First-principles data

Formula; Symmetry; System; Theory; Remark; Result
wurtzite AlN; P63mc; C on N's site next to O on N's site, charge +1, spin 1/2, about C1 symmetry, nucleus: O with 4 Al at 1.93 to 1.96 Å, part of the defect, 3.13 Å from the atom with the most spin; DFT-HSE06; the sign means little, as η is near 1; "quadrupole coupling eQVzz/h of ¹⁷O -0.47 MHz; field-gradient asymmetry η 0.90"
the gas-phase ligand exchange Ta(CH3)3Cl2 + SiH3N(CH3)2 → Ta(N(CH3)2)(CH3)3Cl + SiH3Cl; -; -; transition-state theory with Eckart tunneling on ωB97M-V//ωB97X-D3(BJ); not checked against measurements; "log10 of the rate constant in cm³ molecule⁻¹ s⁻¹ (100 °C, high-pressure limit) -27.0; log10 of the rate constant in cm³ molecule⁻¹ s⁻¹ (200 °C, high-pressure limit) -24.7; log10 of the rate constant in cm³ molecule⁻¹ s⁻¹ (300 °C, high-pressure limit) -23.2; log10 of the rate constant in cm³ molecule⁻¹ s⁻¹ (400 °C, high-pressure limit) -22.1"
tetragonal platinum silicide Pt2Si; I4/mmm, tetragonal; fully relaxed (010)[100] shear deformation; DFT-r2SCAN; -; "volume change (at 1.4% shear strain) 0.0 %; volume change (at 2.4% shear strain) 0.0 %; volume change (at 3% shear strain) 0.1 %; volume change (at 3.5% shear strain) 0.1 %; volume change (at 3.9% shear strain) 0.1 %"
ordered Hf0.5Zr0.5O2; Pc, monoclinic; complex of a carbon dopant on an oxygen site and a titanium dopant on a hafnium site, polar orthorhombic phase, Hf and Zr in alternate (001) planes, charge +2, at a 3-fold site of O, C1 symmetry, local vibrational mode: the only one; DFT-r2SCAN; -; "share of the mode's kinetic energy (on the defect's C) 0.72; share of the mode's kinetic energy (on an O 1.46 Å from the defect's C) 0.13; share of the mode's kinetic energy (on an O 1.47 Å from the defect's C) 0.10; share of the mode's kinetic energy (on a Ti 1.97 Å from the defect's C) 0.02"
diamond-cubic Ge; Fd-3m; Ir on Ge's site, in its lowest form at each charge; DFT-HSE06; the spin is unsure; "transition level above the valence band top at a hydrostatic volume change of -1.5% (0/-1) 0.522 eV; transition level above the valence band top at a hydrostatic volume change of +1.5% (0/-1) 0.525 eV; transition level above the valence band top at -2% biaxial strain in the (001) plane in the most favourable orientation (0/-1) 0.351 eV; transition level above the valence band top at +2% biaxial strain in the (001) plane in the most favourable orientation (0/-1) 0.280 eV; transition level above the valence band top at -1% strain under uniaxial stress along [110] in the most favourable orientation (0/-1) 0.434 eV; transition level above the valence band top at +1% strain under uniaxial stress along [110] in the most favourable orientation (0/-1) 0.426 eV"
GaN in the P63mc structure containing 6.1×10²⁰ boron impurities per cubic centimeter on 1.39% of the gallium lattice positions; -; periodically doped with neutral impurities, r2SCAN cell parameters from before doping, excluding SOC; TASK on r²SCAN geometries; not checked against measurements; number of free carriers per dopant in the host's bands 0.00
tetragonal rutile SnO2; -; nickel dopant on a tin site, most favourable atomic arrangement for each defect charge; DFT-HSE06; "the supercell may bias an open shell's anisotropy; not checked against measurements"; "change in formation energy at a hydrostatic volume change of -1.5% (charge -2, Fermi level at the valence band top) 23 meV; change in formation energy at a hydrostatic volume change of +1.5% (charge -2, Fermi level at the valence band top) -31 meV; change in formation energy at -2% biaxial strain in the (001) plane (charge -2, Fermi level at the valence band top) 68 meV; change in formation energy at +2% biaxial strain in the (001) plane (charge -2, Fermi level at the valence band top) -96 meV; change in formation energy at -1% strain under uniaxial stress along [100] (charge -2, Fermi level at the valence band top) 13 meV; change in formation energy at +1% strain under uniaxial stress along [100] (charge -2, Fermi level at the valence band top) -6 meV"
diamond cubic Si; -; complex of substitutional aluminum and substitutional selenium, 0 charge state, S = 1/2, near-C3v symmetry; r²SCAN on HSE06 geometries; probably depends on the cell's size; "net spin on all the Al atoms 0.02 electrons; net spin on all the Se atoms 0.03 electrons; net spin on all the Si atoms 0.95 electrons"
4-atom In nucleus on a substrate-free MoS2 monolayer with one S vacancy for every 16 top S sites; -; unreacted with the surface; r²SCAN+rVV10; "this method missed its lab check; the flat form isn't level"; energy of the heaped or upright form less the flat-lying form 0.24 eV
surface reaction SiHCl3_ad → SiCl3_ad + H_ad on Si-terminated TaSi2(10-12) in the presence of 17.7 coadsorbed Ta per nm²; -; slab cell with a surface area of 1.53 nm²; optB88-vdW//rev-vdW-DF2; "the same calculation in rev-vdW-DF2 missed its lab check on clean surfaces' barriers; an adsorbed state may be short-lived; it may split as it lands; the layer has a lower arrangement that the search missed; the surface itself rearranges; the path may rise further; only an estimate, as no saddle converged"; activation barrier from the adsorbed reactant 0.31 eV
OH-terminated amorphous SiO2 (4.1 OH nm⁻²); -; "C atom (in C4H10AlO; bonded to H, O and 2 C) of the adsorbed product of the step O-H* + AlMe2(OiPr) → O-AlMe(OiPr)* + CH4, coverage 0.69 × 10¹⁴ cm⁻²"; r²SCAN ΔSCF on r²SCAN+rVV10 geometries; "not checked against measurements; one small patch, and a learned potential made the glass; the surface is metastable, as it has a lower form; the product may have lower forms"; "core-level C 1s binding-energy shift (relative to C bonded to H, O and 2 C in gaseous AlMe2(OiPr)) 0.03 eV; initial-state part of the C 1s shift (relative to C bonded to H, O and 2 C in gaseous AlMe2(OiPr)) 0.60 eV; final-state (screening) part of the C 1s shift (relative to C bonded to H, O and 2 C in gaseous AlMe2(OiPr)) -0.57 eV"
hexagonal titanium boride TiB2; P6/mmm, hexagonal; iron dopant on a titanium site; DFT-r2SCAN; "not checked against measurements; may not be converged with the cell's size"; solution energy (against bulk Fe and bulk Ti) 3.74 eV
breakup of free Cr(CO)4(NH3)⁺ into the CO⁺ fragment ion and its neutral partner Cr(CO)3(NH3); -; -; ωB97M-V//ωB97X-D3(BJ); "not checked against measurements; far from the other functionals; the double hybrid and the other functionals disagree; a ground state's spin is unsure"; dissociation energy at 0 K 9.18 eV
breaking of the Si-O bond in a cluster model of SiO2, Si(OH)F2-OSiH3, on reaction with HF in the aqueous phase; -; 4 additional explicit water molecules, 1 M etchant, associative mechanism; ωB97M-V/SMD//B3LYP-D4; this method missed its lab check; "Gibbs energy barrier at 25 °C (largest rise from the reactants or any minimum reached first) 37.6 kJ/mol; log10 of the Eyring rate per bond in s⁻¹ (25 °C, 1 mol/L of etchant) 6.2; log10 of the second-order Eyring rate constant per bond in L mol⁻¹ s⁻¹ (25 °C, dilute limit) 6.2"
α-Al2O3; R-3c, rhombohedral; complex of a carbon dopant on an oxygen site and a magnesium dopant on an aluminum site, charge 0, spin 1/2, about C1 symmetry, nucleus: Al with 5 O at 1.87 to 1.98 Å and 1 C at 1.94 Å, 1.94 Å from the atom with the most spin; DD-PBE0 on HSE06 geometries; the isotropic part lacks core polarization; "isotropic ²⁷Al hyperfine coupling a -39.6 MHz; axial ²⁷Al hyperfine coupling b (A∥ = a + 2b) -0.52 MHz"
amorphous Al2O3 capped with amorphous HfO2; -; "Hf atom (bonded to 6 O at 2.05 to 2.26 Å; 2.6 Å from the defect's centre; 3.4 Å into the amorphous HfO2 from the interface) at an O vacancy (charge 0; 5.1 Å into the amorphous HfO2 from the interface) in a stack"; HSE06 ΔSCF; "atoms' shifts narrowly missed their lab check; one small model of the interface; the frozen core made Hf's shifts 21% too large in test molecules"; core-level Hf 4f binding-energy shift (relative to the same atom without the defect) -0.71 eV
InGaZnO4 (amorphous); -; "In atom (neighbours O at 2.09, 2.14, 2.22, 2.22, 2.37 and 2.42 Å; nearest metal Ga at 3.03 Å; 4.07 Å from the defect) at an O vacancy with one H 2.9 Å away (charge 0; as H on metal; the missing O was bonded to 3 In and 1 Ga; the metals nearest to the vacant site are In at 1.8 Å, In at 2.2 Å, Ga at 2.2 Å, In at 3.4 Å and In at 3.6 Å)"; HSE06 on r²SCAN geometries; "a learned potential made the glass; it may ionize in a larger cell; this form is never the stable one in HSE06"; "net s spin on the atom (in its PAW sphere) 0.002 electrons; net p spin on the atom (in its PAW sphere) 0.001 electrons; net d spin on the atom (in its PAW sphere) 0.000 electrons"
rhombohedral AlF3; -; oxygen dopant on a fluorine site; DD-RSH-CAM; "the carriers may be the host's own; a charge may not be stable; this method missed its lab check"; highest stable charge 2 e
Mo substituting for Si at the coincidence interface of Si-terminated CoSi2(111) with two sheets of graphene; -; one solute atom per 1.10 nm², matched at 3:7 surface cells, rotated by 10.9°, graphene strained by 0.1% and 0.1%; r²SCAN+rVV10; "not checked against measurements; an idealized interface, with no sites tried inside the graphene"; free-surface segregation energy from a substitutional site in bulk CoSi2 (negative if bound) (solute on the CoSi2 fracture surface) -0.24 eV
tetragonal (P42/nmc) HfO2 co-doped with 3.12 at.% Ca and 3.12 at.% W (cation basis); -; zero stress, one Hf30CaWO64 special quasirandom structure (SQS); r²SCAN+rVV10; "not checked against measurements; the tetragonal cell is distorted, and is tetragonal only on average"; calculated band gap (counting any defect levels) 3.08 eV
product complex of the gas-phase ligand exchange Nb((CH3)3CN)(N(CH3)2)3 + Si2H6 → NbH((CH3)3CN)(N(CH3)2)2 + CH3N(CH3)SiH2SiH3; -; 2S+1 = 1; r²SCAN-D4//ωB97X-D3(BJ); not checked against measurements; enthalpy at 298 K relative to the separated reactants 4.0 kJ/mol
bare W(110); -; "surface W atom (bonded to 10 W, and to 2 C of the adsorbate; 0.1 Å above the adsorbate-free surface's top heavy atom; one of 2 alike) beside intact adsorbed benzaldehyde, coverage 0.88 per nm²"; PBEsol ΔSCF on r²SCAN+rVV10 geometries; its lab check passed, but had no case like this; "core-level W 4f7/2 binding energy (from the Fermi level, calibrated to one measured line) 31.28 eV; core-level W 4f7/2 binding-energy shift (relative to the substrate's own line) -0.11 eV"
InAlP2; P-4m2; Cr on Al's site; r²SCAN with HSE06 band edges; "such peaks were too low in GaN; this method missed its lab check on levels"; emission peak if radiative (hole capture at charge -1) 0.98 eV
amorphous Ga-Zn oxide (Ga:Zn = 1:1); -; O atom (neighbours Ga at 1.78 Å (which has 4 O), Ga at 1.78 Å (4 O)), defect-free, quenched sample 1, 1 eV broadening, energy scale calibrated to ZnO's measured peak; r²SCAN with a full core hole; "not checked against measurements; a learned potential made the glass"; peak cross-section of the O K-edge absorption (the only peak) 1.02 Mb